According to DFT (PBEsol), In3PAsSb (space group Pm, No. 6) (+1% biaxial strain in the (001) plane) has a volume of 29.7 Å³ per atom.
According to CAM-B3LYP, Lu2S2Te (space group P-3m1, No. 164) has a calculated min. direct gap of 5.821 eV.